Computed values

Formula  Case  Method  Remark  Result
Si  substitutional tin atom, neutral  HSE06 hybrid DFT  -  on-site force constant of Sn (in any direction) 13.1 eV/Å²
clean tungsten (110) surface  reaction Ta(NMe2)5 → Ta(NMe2)4* + NMe2* (Ta(NMe2)5 = pentakis(dimethylamido)tantalum) at a full inhibitor layer of aniline (bound by aniline → C6H6N* + ½ H2; 2.0 per nm²), less one molecule per cell,, 1.48 nm² cell  rev-vdW-DF2//r2SCAN+rVV10  not checked against measurements; a lower path may exist  transition-state energy (relative to the separated reactants) -0.15 eV; activation barrier (from the adsorbed state) 0.87 eV; shift of the transition-state energy by the inhibitor (inhibited less uninhibited surface, each at its best site) 1.88 eV
β-Si3N4(0001) with 6.0 OH and 6.0 NH per nm²  Hf atom (in C6H18HfN3; bonded to 3 N, and to O of the surface) of the adsorbed product of the step O-H* + Hf(NMe2)4 → O-Hf(NMe2)3* + HNMe2, coverage 0.67 per nm²  r2SCAN on r2SCAN+rVV10 geometries  the surface is metastable, as it has a lower form; the product may have lower forms  Bader charge of Hf (ground state) 2.35 e; Bader charge of Hf (with the core hole, counting its charge) 2.37 e; adsorbate's gain of Bader electrons with the core hole (which overstates the charge transfer) 0.17
gas-phase dissociation GeMe2(NMe2)⁻ → GeMe(NMe2)⁻ + CH3  -  ωB97M-V//ωB97X-D3(BJ)  not checked against measurements  dissociation energy at 0 K 2.71 eV